DFT results

With rev-vdW-DF2, we obtain for the reaction Hf(CH3O)(MeCp)2(CH3)(g) + SiH3N(CH3)2(g) → HfSi(s) + 2 cyclo[C(CH2)CHCHCHCH](g) + CH3NCH2(g) + HCHO(g) + 3 H2(g) + CH4(g) (remark: this method missed its lab check, putting depositions too far uphill) a reaction energy (electronic) of 6.39 eV, a reaction free energy at 200 °C with each gas at 1 bar of 1.85 eV, a reaction free energy at 300 °C with each gas at 1 bar of 1.05 eV and a reaction free energy at 400 °C with each gas at 1 bar of 0.25 eV. Calculations on the reaction Cu(acac)2(g) + 2/7 (CH3)3CNH2(g) → Cu(s) + 2 CH3CHO(g) + 16/7 CH3CCH(g) + 2/7 CO(g) + 2/7 NO(g) + 5/7 O2(g) (acac: acetylacetonate) with RPBE//rev-vdW-DF2 (remark: this method missed its lab check, putting depositions too far uphill) yield a reaction energy (electronic) of 7.72 eV, a reaction free energy at 200 °C with each gas at 1 bar of 3.77 eV, a reaction free energy at 300 °C with each gas at 1 bar of 3.04 eV and a reaction free energy at 400 °C with each gas at 1 bar of 2.32 eV. Calculations on the reaction Ni(CH2CHCH2)Cp(g) + 3/2 (CH3)3CNH2(g) → Ni(s) + 25/6 CH3CHCH2(g) + 3/2 HCN(g) with rev-vdW-DF2 (remark: this method missed its lab check, putting depositions too far uphill) yield a reaction energy (electronic) of 2.91 eV, a reaction free energy at 200 °C with each gas at 1 bar of -0.18 eV, a reaction free energy at 300 °C with each gas at 1 bar of -0.76 eV and a reaction free energy at 400 °C with each gas at 1 bar of -1.33 eV. Calculations on the reaction IrCp(CO)2(g) + 29/2 O3(g) → Ir(s) + 7 CO2(g) + 29/2 O2(g) + 5/2 H2O(g) with rev-vdW-DF2 (remark: this method missed its lab check, putting depositions too far uphill) yield a reaction energy (electronic) of -50.65 eV, a reaction free energy at 200 °C with each gas at 1 bar of -55.99 eV, a reaction free energy at 300 °C with each gas at 1 bar of -57.17 eV and a reaction free energy at 400 °C with each gas at 1 bar of -58.31 eV. With optB88-vdW//rev-vdW-DF2, we obtain for Ru(CH2CHCHCH2)(CO)3(g) + 4 HCHO(g) → Ru(s) + 2 C2H2(g) + 7 CO(g) + 5 H2(g) (remark: this method missed its lab check, putting depositions too far uphill) a reaction energy (electronic) of 8.31 eV, a reaction free energy at 200 °C with each gas at 1 bar of 1.22 eV, a reaction free energy at 300 °C with each gas at 1 bar of -0.01 eV and a reaction free energy at 400 °C with each gas at 1 bar of -1.24 eV. With rev-vdW-DF2, we obtain for the reaction of one gaseous Mo(C6H6)2 with 6 gaseous NH3 to give solid molybdenum plus one gaseous C6H6, 6 gaseous HCN and 9 gaseous H2 (remark: this method missed its lab check, putting depositions too far uphill) a reaction energy (electronic) of 11.43 eV, a reaction free energy at 200 °C with each gas at 1 bar of 3.38 eV, a reaction free energy at 300 °C with each gas at 1 bar of 2.13 eV and a reaction free energy at 400 °C with each gas at 1 bar of 0.87 eV. With rev-vdW-DF2, we obtain for the reaction 3 Ni(Me-amd)2(g) + SiHCl3(g) → Ni3Si(s) + 6 CH3NCCH2(g) + 6 HCN(g) + 8 H2(g) + 3 HCl(g) (Me-amd: N,N'-dimethylacetamidinate) (remark: this method missed its lab check, putting depositions too far uphill) a reaction energy (electronic) of 18.99 eV, a reaction free energy at 200 °C with each gas at 1 bar of 2.94 eV, a reaction free energy at 300 °C with each gas at 1 bar of 0.19 eV and a reaction free energy at 400 °C with each gas at 1 bar of -2.59 eV. Calculations on the reaction WCl5(g) + 5/3 (CH3)2NNH2(g) → W(s) + 5/3 CH3NCH2(g) + 5/6 N2(g) + 5 HCl(g) with RPBE//rev-vdW-DF2 (remark: this method missed its lab check, putting depositions too far uphill) yield a reaction energy (electronic) of 0.89 eV, a reaction free energy at 200 °C with each gas at 1 bar of -3.01 eV, a reaction free energy at 300 °C with each gas at 1 bar of -3.68 eV and a reaction free energy at 400 °C with each gas at 1 bar of -4.36 eV.